SiO$_{2}$ (amorphous, OH surface density 4.1/nm²), etch step (*O)2SiF2 + Cl2(g) → (*O)SiClF2 + *OCl (Cl2 breaking the Si-O back bond; once the site has reacted with 1 HF), cleavage of the 1.61 Å bond of the Si initially coordinated by F at 1.57 and 1.58 Å and O at 1.61 and 1.61 Å, cell area 1.45 nm² by transition-state theory on rev-vdW-DF2//r2SCAN+rVV10 (remark: r2SCAN+rVV10 missed its lab check on barriers; a lower path may exist; one patch of a glass that a learned potential made; one site of one small amorphous model; the surface is metastable, as it has a lower form) => log base 10 of the number of barrier crossings per second per open site from the gas at 25 °C and 1 Torr -37.8, log base 10 of the number of barrier crossings per second per open site from the gas at 250 °C and 1 Torr -20.7, log base 10 of the number of barrier crossings per second per open site from the gas at 600 °C and 1 Torr -11.5, log base 10 of the per-second reaction rate constant of the adsorbed species at 25 °C -33.4, log base 10 of the per-second reaction rate constant of the adsorbed species at 250 °C -14.1, log base 10 of the per-second reaction rate constant of the adsorbed species at 600 °C -3.9
Cl-covered Si(001)-2×1, strained by −3.0% in its plane, reaction SiCl2(g) + Cl* → SiCl3* (insertion in a surface bond) at a surface Si atom, 2.22 nm² cell by transition-state theory on ωB97M-V//r2SCAN+rVV10 with a CCSD(T) cluster correction (remark: not checked against measurements) => decadic logarithm of the rate per available site in 1/s, from the gas phase over the barrier, at 1 Torr and 400 °C -2.2, decadic logarithm of the rate per available site in 1/s, from the gas phase over the barrier, at 1 Torr and 600 °C -1.4, decadic logarithm of the rate per available site in 1/s, from the gas phase over the barrier, at 1 Torr and 800 °C -0.8, decadic logarithm of the rate per available site in 1/s, from the gas phase over the barrier, at 1 Torr and 1000 °C -0.4, log10[k(400 °C)/s⁻¹], starting from the adsorbed state 6.6, log10[k(600 °C)/s⁻¹], starting from the adsorbed state 7.7